Calculations on monoclinic Na6AsPS8 [Pm] with rVV10 (remark: doubtful: it includes the strain energy of another functional's geometry) yield an energy of mixing from Na3AsS4 and Na3PS4 in the Pmn21 structure of 0.291 meV/atom.